| formula | symmetry | case | method | remark | result |
|---|---|---|---|---|---|
| Ni3Mg5O8 | R-3m | point defect V_Mg⁰ (site 3 of 3), cell size N_atoms = 32 | r2SCAN | doubtful: two programs disagree under PBEsol | calculated highest occupied to lowest unoccupied eigenvalue gap 0.149 eV |
| Ru6NbTa2Ti3 | Fmm2 | point defect Hf_Ti (site 3 of 3), 1 of 6 replaced | r2SCAN | - | lattice parameter a 6.241 angstrom; lattice parameter b 6.244 angstrom; length of lattice vector c 18.82 angstrom; average nearest-neighbor distance at the 8-coordinate dopant site 2.752 angstrom; per-atom volume change ΔV/V_0 1.277 % |
| Rb5KAsBi | P3m1 | - | PBEsol | - | N(E) within ~0.4 eV of E_F 0.782 states/eV per atom; ΔE_mix vs. P-6m2 K6AsBi and P-6m2 Rb6AsBi 6.118 meV per atom |
| AgPdLa2Sb4 | P-4m2 | point defect Li_Pd, 1 of 4 replaced | r²SCAN-L | doubtful: it includes the strain energy of another functional's geometry | substitution energy -0.55 eV |